Simulation summary

Q: What does r2SCAN+rVV10 give for hexafluorobutadiene adsorbed on amorphous Al2O3 with 7.2 F per nm² (associative (non-dissociative) adsorption at 0.90 nm⁻²) (remark: one small patch, and a learned potential made the glass; the surface is metastable, as it has a lower form)?
A: The d_min(F_ads-Al_surf) is 2.03 Å, the largest Δd(C-F) on adsorption is 0.063 Å and the maximum change in C–C bond length upon adsorption is -0.013 Å.

Task: estimate the rev-vdW-DF2 result for RuH(PF3)4* on Al-terminated RuAl(100) (remark: some starts fell apart, so it may be short-lived).
Answer: d_min(F–Al), adsorbate F to surface Al 2.12 Å, d_min(H–Al), adsorbate H to surface Al 1.97 Å, d_max(Ru-P) within the adsorbate 2.23 Å, d_max(F-P) within the adsorbate 1.70 Å and Ru–H bond distance in the adsorbate 1.71 Å

Task: estimate the rev-vdW-DF2 result for HF(ads) on θ-CuAl2(001) (Al-term., 10.9 F/nm² preadsorbed) (slab cell with a surface area of 1.46 nm²) (remark: the surface itself rearranges; the layer rearranges into a lower form than its reference; the layer has a lower arrangement that the search missed; the search may have missed a lower arrangement of the layer; may include a further rebuilding of the surface).
Answer: d_min(F–Al), adsorbate F to surface Al 1.91 Å and F–H bond distance in the adsorbate 1.06 Å

Task: estimate the r2SCAN+rVV10 result for F2 adsorbed on AlN(0001) with NH2 on 3/4 of the top Al atoms and NH3 on the remaining 1/4 (coverage 1.00 per nm², reacted: split into HF (with H from the surface, unbound) and F (on Al), 1 F-F bond opened) (remark: the slab has an unscreened polarization field).
Answer: d_min(F_ads-Al_surf) 1.73 Å, d_min(F_ads-H_surf) 0.95 Å and shortest N-H···F hydrogen bond length, from surface H to acceptor F 1.96 Å

Task: estimate the rev-vdW-DF2 result for CH3F* on Al/Ir-terminated IrAl(110).
Answer: d_min(F–Al), adsorbate F to surface Al 2.20 Å, d_max(C-H) within the adsorbate 1.10 Å and C–F bond distance in the adsorbate 1.44 Å

Task: estimate the rev-vdW-DF2 result for AlH(CH3)2F adsorbed on Al-terminated γ-TiAl(110) (remark: some starts fell apart, so it may be short-lived).
Answer: d_min(F–Al), adsorbate F to surface Al 1.85 Å, d_min(H–Al), adsorbate H to surface Al 1.74 Å, Al–C bond distance in the adsorbate 1.96 Å, Al–F bond distance in the adsorbate 1.83 Å and Al–H bond distance in the adsorbate 1.72 Å

Q: What does rev-vdW-DF2 give for Al(CH3CH(CH2)CH3)3F adsorbed on the Al-terminated Al3Ti(110) surface?
A: The d_min(F–Al), adsorbate F to surface Al is 1.83 Å, the d_max(Al-C) within the adsorbate is 2.05 Å, the max. C-C bond length (adsorbate) is 1.54 Å and the Al–F bond distance in the adsorbate is 1.88 Å.